{"formula": "Cs2RuCl2Br4", "sg": "I4/mmm, tetragonal", "case": "neutral Cl-on-Br antisite (Cl_{Br}), supercell of 36 atoms", "xc": "HSE12s", "net spin moment of the cell [μB]": 8, "largest spin moment on one atom [μB]": 1.782}
{"formula": "Cu2ZnSiS4", "sg": "Pmn2_1, orthorhombic", "case": "Ta-for-Cu substitution (Ta_{Cu}), 12.5% Ta substitution", "xc": "DFT-PBEsol", "remark": "doubtful: the moment doesn't fit the electron count, so bands are partly filled on this k-mesh", "net spin moment of the cell [μB]": 1.767, "largest spin moment on one atom [μB]": 0.599}
{"formula": "Sc7NiCl12 (scandium nickel chloride)", "sg": "R-3, rhombohedral", "case": "neutral Sc interstitial (Sc_{i}), supercell of 40 atoms", "xc": "optPBE-vdW", "remark": "doubtful: the moment doesn't fit the electron count, so bands are partly filled on this k-mesh", "net spin moment of the cell [μB]": 0.760, "largest spin moment on one atom [μB]": 0.510}
{"formula": "La2MoO6", "sg": "I41/acd", "case": "Ge substituting for Mo, 1 in 4", "xc": "DFT-PBEsol", "net spin moment of the cell [μB]": 2, "largest spin moment on one atom [μB]": 0.238}